First-principles data

rev-vdW-DF2 gives BiS2 (bismuth sulfide) [#12] a total magnetic moment per atom of 0.00 μ_B/atom. r2SCAN+rVV10 predicts that Na2CdSnS4 [I-4] has a ΔHf of -0.94 eV atom⁻¹. r2SCANh predicts that Ga2Ti2O7 (gallium titanium oxide) [#14] has a static εr of 10.2. DFT (r2SCAN) predicts that BaCdO2 (barium cadmium oxide) [#62] (temperature: 300, carriers: electrons, doping: 19) has an n-type power factor anisotropy at 300 K (AMSET, best-axis peak over worst-axis value at the same doping) of 1.1, a peak n-type ZT at 300 K with an assumed lattice thermal conductivity of 0.09, a deformation potential Ξ of the conduction band of 2.1 eV and an ε∞ (AMSET input) of 4.6. r2SCAN+D4 gives Sb2Se2S [#166] a ρ_calc of 5.46 g/cc and an E_hull (compound itself excluded from the hull) of 25 meV atom⁻¹. a fit to the RPA's screening (on r2SCAN's bands) gives Ag3PSe4 [#31] a screening wavenumber of 1.24 Å⁻¹. strained cells' stresses (r2SCAN+rVV10) predicts that CdI2-type HfS2 has a P-wave modulus (AMSET input) of 75 GPa. DFT (r2SCAN) gives Sr2CuGaO3S [P4/nmm] a largest principal value of the r2SCAN BTE lattice thermal conductivity tensor at 300 K of 3.52 W/m-K. r2SCAN+rVV10 gives the (102) surface plane of LaSnO (lanthanum tin oxide) [#129] a γ_surf of 0.89 J/m². hybrid DFT (HSE06) predicts that CuAuS (copper gold sulfide) [#63] has a computed Eg of 1.60 eV. HSE06, with r2SCAN's spin-orbit correction gives CuCd2GaTe4 (copper cadmium gallium telluride) [#121] a computed band gap energy Eg of the photodiode material of 1.14 eV. Boltzmann equation in r2SCAN predicts that NaInW2O8 (sodium indium tungsten oxide) [#13] has a wave-like tunneling fraction of the lattice thermal conductivity at 300 K from the Boltzmann transport equation with r2SCAN of 10.65 %, a highest-to-lowest directional ratio of lattice thermal conductivity κl at 300 K obtained by solving the BTE with r2SCAN force constants of 2.98, a lattice thermal conductivity along the least conductive direction at 300 K (BTE, r2SCAN) of 1.83 W/m-K, an average phonon linewidth-to-frequency ratio at 300 K from the Boltzmann transport equation with r2SCAN of 1.93 % and a mean phonon thermal conductivity at 300 K calculated with the r2SCAN functional of 3.32 W/m-K. DD-RSH-CAM with spin-orbit coupling predicts that ScIn3S6 [I41/amd] has a computed difference between the lowest direct and fundamental band gaps (E_dir − Eg) in DD-RSH-CAM of 0.07 eV. DFT (r2SCAN) gives NiNbO4 (nickel niobium oxide) [#109] a ΔHf of -2.08 eV atom⁻¹. DFT (r2SCAN) predicts that LiCaAl3N4 (lithium calcium aluminum nitride) [#88] has a ρ_calc of 3.07 g/cc, an E_hull (compound itself excluded from the hull) of 11 meV atom⁻¹ and a cohesive energy of 5.13 eV atom⁻¹. DFT (r2SCAN) predicts that the (210) surface plane of GaTa3O9 (gallium tantalum oxide) [#26] (remark: perhaps lowered by a distortion) has a γ_surf of 0.75 J/m².